When Sr4Bi2O in I4/mmm is calculated with r²SCAN+rVV10, the C11 is 90.7 GPa, the C12 is 21.5 GPa, the C13 is 22.7 GPa, the C33 is 76.2 GPa, the C44 is 25.0 GPa and the C66 is 36.0 GPa.
When Sr3InTi2O9 in P-3m1 is calculated with r2SCAN, the average Bader charge of Sr is 1.64 e, the average Bader charge of In is 2.00 e, the average Bader charge of Ti is 2.34 e and the average Bader charge of O is -1.29 e.
When BaMgGaSn2 in I-4m2 is calculated with r2SCAN, the ρλ along the worst axis is 29.3 ×10⁻¹⁶ Ω m².
We ran r²SCAN+rVV10 on K2P in R-3m and found that its average Bader volume per K atom is 23.3 Å³ and its average Bader volume per P atom is 44.6 Å³.
We ran r²SCAN+rVV10 on RbCuSe4 in P212121 and found that its heat of formation is -0.49 eV atom⁻¹.
We ran r2SCAN on FeSi-type RhSn and found that its C11 is 243 GPa, its C12 is 119 GPa and its C44 is 63.1 GPa.
We ran r2SCAN on NbV5Ir2 in P-4m2 and found that its volume is 14.1 Å³ per atom.
We ran r²SCAN+rVV10 on 1T-SnSeS and found that its n(Sn 5s) per atom summed over filled states is 1.2, its occupied Sn 5s band center relative to the valence band maximum is -7.52 eV, its n(Sn 5p) per atom summed over filled states is 2.0, its n(Se 4p) per atom summed over filled states is 4.4, its occupied Se 4p band center relative to the valence band maximum is -1.83 eV and its n(S 3p) per atom summed over filled states is 4.5.
When LaAu11Sn in C2/m is calculated with r2SCAN, the n(Sn 5s) per atom summed over filled states is 1.5, the occupied Sn 5s band center relative to the Fermi level is -8.20 eV, the n(Sn 5p) per atom summed over filled states is 3.0 and the occupied Sn 5p band center relative to the Fermi level is -4.39 eV.
When Co2V3W(PO4)6 in P1 is calculated with r²SCAN+U, the m* of holes at 3° from the c-axis is 9.5 mₑ and the hole effective mass at 25° from [11−1] is 30 mₑ.
When CuMg2Nb2O8 in C2/c is calculated with r²SCAN+U, the heat of formation is -2.69 eV atom⁻¹.
When alpha-mercuric chromate is calculated with r2SCAN, the average Bader volume per Hg atom is 18.3 Å³, the average Bader volume per Cr atom is 7.3 Å³ and the average Bader volume per O atom is 15.2 Å³.